Simulation summary

formula & space group & method & remark & result \\
\hline
PbSi3 & P-6m2 & DFT-HSE06 & without LO-TO splitting & highest optical phonon frequency at Γ 467 1/cm \\
AlGa3SiO8 & Cm & DFT-PBEsol & doubtful & harmonic average of the effective mass of holes over crystal directions 3.740 m_0 \\